{"formula": "bare W(110)", "case": "one impact of a neutral 50 eV Ar atom, incident along the normal, aimed at a point 0.1 Å from the highest W atom, on a line that passes 0.10 Å from W at the top and 1.48 Å from W 2.1 Å below the top, slab at 0 K", "xc": "r2SCAN molecular dynamics", "remark": "not checked against measurements; one trajectory, not a mean", "number of the slab's bonds left broken": 0.00}